Computed values

With r²SCAN shifted to the HSE06 gap, we obtain for bertrandite (Be4Si2O7(OH)2) an onset of direct absorption at 1 per μm of 8.22 eV, a calculated onset above band gap of 0.39 eV, an onset of direct absorption at 10 per μm of 8.94 eV, a direct absorption at 589 nm of 0.00 per μm and an efficiency of an ideal solar cell 0.5 μm thick by direct absorption of 0.0 %.